Calculated properties

compound  method  magnetic moment per atom [Bohr magnetons per atom]
C15b YMgNi4  r2SCAN  0.10